Computed values

LiVTe2 in R-3m, No. 166 was studied in PET-OMat-S (machine-learned potential), where its polycrystalline shear modulus in the Voigt-Reuss-Hill approximation equals 13.47 GPa, its VRH Young's modulus equals 35.58 GPa, its elastic stiffness constant C11 equals 56.39 GPa, its elastic stiffness constant C12 equals 23.58 GPa, its elastic stiffness constant C13 equals 23.88 GPa and its elastic stiffness constant C33 equals 43.81 GPa.
ZrVSe4 in Pc, No. 7 was studied in HSE06 hybrid DFT, where its calculated energy gap equals 0.00 eV.
A sheet of CrPCl (+3% uniaxial strain in its plane, at right angles to a shortest lattice vector, other dimensions held) was studied in HSEsol, where its largest atomic spin magnetic moment equals 2.898 μ_B.
Within TPSS, ReIrCu2P6 in R-3, No. 148 (at p = 4 GPa) is found to have an average DOS within approximately ±0.2 eV of the Fermi level of 0.437 states/eV per atom.
Within DFT (PBE), ScAlN2 in P3m1 (+3.6% uniaxial strain along [11-20]) is found to have a min. optical phonon freq. at Γ (imag. as negative) of 209.8 1/cm and a direction-averaged optical dielectric constant of 5.928.
In2PbP2 in Cmcm, No. 63 was studied in DFT (PBE), where its atomic volume equals 26.4 A^3/atom.
Pb2SiGeO8 in Pm, No. 6 was studied in HSE06@PBE (remark: doubtful: the step to a band edge, which was taken from another method's bands, may not hold here), where its calculated energy gap equals 0.00 eV.
Within DFT-LDA, Ge3Si5 in P3m1, No. 156 (remark: without LO-TO splitting) is found to have a highest phonon wavenumber at q = 0 (without LO–TO splitting) of 485 1/cm.
Within DFT (PBEsol), LiZr2S4 in C2/m, No. 12 is found to have an E_form of -1.64 eV atom⁻¹.
Within PET-OMAD-S (machine-learned potential), MgZn5Te6 in Pmm2 is found to have a polycrystalline shear modulus in the Voigt-Reuss-Hill approximation of 20.33 GPa, a VRH Young's modulus of 53.10 GPa, a Poisson's ratio (Voigt–Reuss–Hill average) of 0.306, an isotropic aggregate VP of 3.684 km s⁻¹, a transverse acoustic velocity vT in polycrystalline form of 1.948 km s⁻¹ and a Debye temperature derived from elastic moduli of 211.4 K.
Within PET-OMAD-S (machine-learned potential), Ge3Si7 in R3m is found to have a min. optical phonon freq. at Γ (imag. as negative) of 50.95 1/cm.
LiInNCl in R3m was studied in DFT-LDA (remark: doubtful: it includes the strain energy of another functional's geometry), where its E_form equals -0.83 eV atom⁻¹.